| Compound | System | Functional | Remark | Cobalt 2p3/2 core-electron binding energy shift (ΔCEBE) from the same level in the substrate [eV] |
|---|---|---|---|---|
| clean Co(0001) surface | surface Co atom (bonded to H and 9 Co; level with the adsorbate-free surface's top heavy atom; one of 2 alike) beside reacted PhSH (split into C6H5S (on Co) and H (on Co)), coverage 1.19 per nm² | PBEsol ΔSCF on r2SCAN+rVV10 geometries | its lab check passed, but had no case like this; other products may be lower; about the mean of a spin-split line | -0.12 |